With PBEsol, we obtain for Si: the Si(001) surface with 1 B, 4 P and 1 H added, structure 0b4e5b an energy from the start of 0.76 eV.
Calculations on GaN: GaN with 1 Si added and 2 Ga removed, in charge state −2, structure 5b4d4b with PBEsol yield an energy from the start of -0.55 eV.
Calculations on Ge: germanium with 1 B, 1 Sn and 2 H added, and 3 Ge removed, in charge state −1, structure 364c63 with PBEsol yield an energy from the start of -1.52 eV.
With PBEsol, we obtain for SiC: 4H-SiC with 2 C added and 1 Si removed, structure bf0540 an energy from the start of -0.83 eV.
With PBEsol, we obtain for HfO2: monoclinic HfO2 with 2 N added and 1 O removed, in charge state −2, structure 20f412 an energy from the start of 0.18 eV.
With PBEsol, we obtain for Cu: the Cu(111) surface with 3 O and 3 H added, structure b06fcf an energy from the start of -3.65 eV.
With PBEsol, we obtain for MoS2: monolayer MoS2 with 1 C and 1 H added, and 3 S removed, structure 32b55a an energy from the start of -0.42 eV.
With PBEsol, we obtain for SiO2: α-quartz with 2 C, 1 O and 2 H added, structure 342290 an energy from the start of -7.62 eV.
Calculations on Al2O3: the α-Al2O3(0001) surface with 2 F and 2 H added, structure ed6f06 with PBEsol yield an energy from the start of 0.98 eV.